DFT results

DFT (r2SCAN) gives a Si vacancy with added H near the interface of SiO2 on Si(001) (model 3) (3.4 Å from interface 1 on the Si side) (remark: one site in one model; the same calculation in HSE06 missed its lab check) a Fermi energy relative to the Si VBM at which charge states +1 and 0 are equally stable of 0.06 eV.
DFT (r2SCAN) predicts that an N vacancy with added 2 F near the interface of Si3N4 on Si(001) (0.1 Å into the Si from interface 1) (remark: one site in one model; the same calculation in HSE06 missed its lab check) has a Fermi energy relative to the Si VBM at which charge states +1 and 0 are equally stable of 0.40 eV.
HISS gives a Si dangling bond (backed by three Si) near the interface of HfO2/SiO2 on Si(001) (model 2) (0.8 Å inside the Si from interface 1, where its top (001) surface meets SiO2) (remark: one site in one model; the same calculation in HSE06 failed its lab check) a Fermi energy relative to the Si VBM at which charge states +1 and 0 are equally stable of 0.15 eV and a Fermi energy relative to the Si VBM at which charge states 0 and -1 are equally stable of 1.16 eV.
TASK gives N-vacancy defect near the interface between Si4O5N2 and Si(001) (site in the amorphous Si4O5N2 film, 1.7 Å off interface 1, CN = 3 (Si)) (remark: one site in one model; one charge is only metastable; a lower state of another sort isn't counted; not converged with the cell's size; the same calculation in HSE06 missed its lab check) a Fermi energy relative to the Si VBM at which charge states 0 and -1 are equally stable of -0.12 eV.